* SnNi₇ [P-6m2], gold on the nickel site (site 1 of 3), on 1 of 21 sublattice sites: r2SCAN a 5.125 Å, c 4.188 Å, avg. dopant–NN distance (12 neighbors) 2.630 Å, per-atom volume change ΔV/V0 2.446 %
* stishovite (silicon(IV) oxide), sodium on the silicon site, dopant: Na, 6.25%: r2SCAN a 4.226 Å, c 2.698 Å, avg. dopant–NN distance (6 neighbors) 2.032 Å, per-atom volume change ΔV/V0 3.034 %
* W₂Nb₄C₅ [C2], selenium on the carbon site (site 4 of 5), on 1 of 15 sublattice sites: r2SCAN a 5.502 Å, unit-cell parameter b 9.455 Å, c 5.479 Å, avg. dopant–NN distance (6 neighbors) 2.533 Å, per-atom volume change ΔV/V0 3.120 %
* tritin tetraoxide (Sn₃O₄) [P2₁/c], zirconium on the tin site (6-fold site), dopant: Zr, 8.33%: HSE06+D3 a 8.157 Å, unit-cell parameter b 4.866 Å, c 5.789 Å, avg. dopant–NN distance (6 neighbors) 2.097 Å, per-atom volume change ΔV/V0 0.825 %
* Rh₃Nb₂Mg [P4/mmm]: r2SCAN a 2.934 Å, c 10.74 Å, calculated density 9.315 g/cm3, average nearest-neighbor distance 2.725 Å, minimum nearest-neighbour distance 2.709 Å
* InCu₂SeS₂ [Cc]: r2SCAN a 6.779 Å, unit-cell parameter b 11.66 Å, c 6.739 Å
* lanthanum yttriate (LaYO₃) [R-3], zirconium on the yttrium site, on 1 of 6 sublattice sites: PBEsol a 5.924 Å, c 15.30 Å, avg. dopant–NN distance (6 neighbors) 2.150 Å, per-atom volume change ΔV/V0 -1.083 %
* alpha-rhombohedral elemental boron: r2SCAN a 4.899 Å, c 12.51 Å, calculated density 2.485 g/cm3, average nearest-neighbor distance 1.720 Å, minimum nearest-neighbour distance 1.667 Å; vs experiment: a = 4.908, c = 12.567 Å (α-rhombohedral); B (phase not stated): density = 2.35 g/cm³ (298 K)
* In2Ga5AlP8 [P3m1]: r2SCAN a 3.922 Å, c 25.97 Å
* Ru₃Ba₄O₁₀ [Cmce], nitrogen on the oxygen site (site 1 of 4), on 1 of 20 sublattice sites: r2SCAN a 5.781 Å, unit-cell parameter b 13.36 Å, c 12.99 Å, avg. dopant–NN distance (2 neighbors) 1.769 Å, per-atom volume change ΔV/V0 -0.153 %
* Hg₃S₂Se [Cm]: r2SCAN a 7.355 Å, unit-cell parameter b 12.76 Å, c 6.954 Å
* AgAu₂Pd₆ [C2/m]: r2SCAN a 8.948 Å, unit-cell parameter b 3.935 Å, c 8.462 Å
* WMoTe4, Nb substituting for W in a sheet, 1 in 6: r2SCAN a 3.571 Å, unit-cell parameter b 6.184 Å, thickness t measured between outermost atomic centres 3.647 Å, avg. dopant–NN distance (6 neighbors) 2.778 Å, relative change in area per atom 0.463 %
* TaHf₄SSe₉ [P1]: r2SCAN+D3(BJ) a 3.677 Å, unit-cell parameter b 7.209 Å, c 14.15 Å
* MgLiBN₂ [I-4m2]: r2SCAN a 3.770 Å, c 8.858 Å
* ordered LiTaSe₁.₅S₀.₅ [P3m1], chlorine on the selenium site (site 3 of 3), on 1 of 12 sublattice sites: r2SCAN a 3.440 Å, c 13.55 Å, avg. dopant–NN distance (6 neighbors) 2.692 Å, per-atom volume change ΔV/V0 -0.340 %
* Y6MoO12 [R-3]: r2SCAN a 9.750 Å, c 9.327 Å
* FeAgRb₂F₆ [Fm-3m], mercury on the silver site, on 1 of 4 sublattice sites: r2SCAN (remark: not the ground state) a 8.705 Å, avg. dopant–NN distance (6 neighbors) 2.436 Å, per-atom volume change ΔV/V0 2.061 %
* Hg₂MgTe₃ [Imm2]: r2SCAN a 4.638 Å, unit-cell parameter b 13.87 Å, c 6.511 Å
* Ni₂Pt₄Co₃ [C2/m]: r2SCAN a 8.137 Å, unit-cell parameter b 3.796 Å, c 7.870 Å, calculated density 15.25 g/cm3, average nearest-neighbor distance 2.565 Å, conventional-cell β 105.7 deg
* ScAs₃S₆ [P2₁/m]: r2SCAN+D3(BJ) a 10.90 Å, unit-cell parameter b 3.527 Å, c 11.37 Å
* Pt₂FeW [P4/mmm]: r2SCAN a 2.732 Å, c 7.827 Å, calculated density 17.90 g/cm3, average nearest-neighbor distance 2.725 Å, minimum nearest-neighbour distance 2.723 Å
* ordered Cd₀.₅Hg₀.₅S₀.₂₅Te₀.₇₅ [Pmm2], phosphorus on the tellurium site (site 1 of 3), on 1 of 12 sublattice sites: r2SCAN a 4.502 Å, unit-cell parameter b 4.471 Å, c 12.71 Å, avg. dopant–NN distance (4 neighbors) 2.491 Å, per-atom volume change ΔV/V0 -2.301 %
* spinel GeCu₂O₄, iridium on the copper site, on 1 of 8 sublattice sites: r2SCAN a 5.550 Å, avg. dopant–NN distance (4 neighbors) 1.996 Å, per-atom volume change ΔV/V0 7.183 %